DFT results

Task: estimate the vdW-DF2 result for neutral Va_V in Ti5VC3 (Cmmm, No. 65) (36 atoms per supercell).
Answer: electronic density of states near the Fermi level (within about 0.4 eV) 0.812 states/eV per atom

Task: estimate the PBEsol result for P substituting for O (next to 2 Ru) in RuWO5 (Pmma) (1 in 20).
Answer: electronic density of states near the Fermi level (within about 0.4 eV) 0.269 states/eV per atom

Task: estimate the HSE06 result for Mn_Co in CoNiAs (F-43m, No. 216) (1 of 8 replaced).
Answer: electronic density of states near the Fermi level (within about 0.4 eV) 0.261 states/eV per atom

Q: What does r2SCAN give for O_N (site 3 of 4) in Hf6ZrN7 (C2/m, No. 12) (1 of 21 replaced)?
A: The electronic density of states near the Fermi level (within about 0.4 eV) is 0.301 states/eV per atom.

Q: What does r2SCAN+rVV10+SOC give for a neutral C interstitial in ScRh4Ga3 (Pmmm) (32-atom cell)?
A: The electronic density of states near the Fermi level (within about 0.4 eV) is 0.315 states/eV per atom.

Q: What does PBEsol give for Si_In in Mg2Ni3In3 (P6_3/mcm, No. 193) (1 of 12 replaced)?
A: The electronic density of states near the Fermi level (within about 0.4 eV) is 0.379 states/eV per atom.

Q: What does HISS give for Hf5Co2Au (I4/mcm, No. 140)?
A: The electronic density of states near the Fermi level (within about 0.4 eV) is 0.599 states/eV per atom.

Q: What does PBEsol give for a neutral Mo vacancy in HfMoCr4 (F-43m) (24-atom cell)?
A: The electronic density of states near the Fermi level (within about 0.4 eV) is 0.959 states/eV per atom.

Task: estimate the r2SCAN result for Ge4Si11C (Cm, No. 8).
Answer: electronic density of states near the Fermi level (within about 0.4 eV) 0.050 states/eV per atom

Q: What does TASK give for neutral v_Ag (site 1 of 2) in RhPd12Ag3 (P4/mmm, No. 123) (32 atoms per supercell)?
A: The electronic density of states near the Fermi level (within about 0.4 eV) is 0.953 states/eV per atom, the DOS spin polarization near EF is -32.98 %, the total spin moment per cell is 9.613 μ_B and the maximum local spin moment is 1.424 μ_B.

Q: What does LDA give for Hf5TaC2 (P3m1, No. 156)?
A: The electronic density of states near the Fermi level (within about 0.4 eV) is 0.801 states/eV per atom.

Q: What does r2SCAN give for a neutral Ba vacancy (12-fold site) in Ba5Bi3O (Fmmm) (36-atom cell)?
A: The electronic density of states near the Fermi level (within about 0.4 eV) is 0.188 states/eV per atom.

Q: What does r2SCAN+SOC give for neutral v_N (site 4 of 7) in Hf2Zr4TiN7 (Cm, No. 8) (42 atoms per supercell)?
A: The electronic density of states near the Fermi level (within about 0.4 eV) is 0.342 states/eV per atom.

Q: What does HSEsol give for neutral v_Zr (site 4 of 4) in ScZr4Ni5Sn5 (R3m, No. 160) (45 atoms per supercell)?
A: The electronic density of states near the Fermi level (within about 0.4 eV) is 0.376 states/eV per atom.

Task: estimate the PBEsol result for Ti2W2AlC3 (P6_3mc, No. 186).
Answer: electronic density of states near the Fermi level (within about 0.4 eV) 0.281 states/eV per atom, Voigt–Reuss–Hill shear modulus 172.2 GPa, Young's modulus (Voigt–Reuss–Hill average) 416.0 GPa, stiffness matrix element C11 484.6 GPa, stiffness matrix element C12 126.9 GPa and stiffness matrix element C13 131.8 GPa

Q: What does HSE12s give for Zr substituting for Hf in Hf2Cr3Si (P63/mmc) (1 in 12)?
A: The electronic density of states near the Fermi level (within about 0.4 eV) is 0.660 states/eV per atom.